According to r2SCAN+U, Ba2ThMoO6 in I4/m has a nearest-neighbour Mo–O distance of 2.02 Å, a nearest-neighbour Th–O distance of 2.27 Å and a nearest-neighbour Ba–O distance of 2.81 Å.

According to r²SCAN, tetragonal EuFe<sub>2</sub>P<sub>2</sub> in No. 139 has an average atomic basin volume of europium from Bader analysis of 18.9 Å³, an average atomic basin volume of iron from Bader analysis of 11.5 Å³ and an average atomic basin volume of phosphorus from Bader analysis of 20.5 Å³.

According to r2SCAN+U+rVV10, monoclinic NaCrBr<sub>4</sub> in No. 12 has a nearest-neighbour Cr–Br distance of 2.50 Å and a nearest-neighbour Na–Br distance of 2.86 Å.

At the r²SCAN level, tetragonal Ni<sub>6</sub>SiAs in No. 123 shows a B<sub>0</sub> of 221 GPa.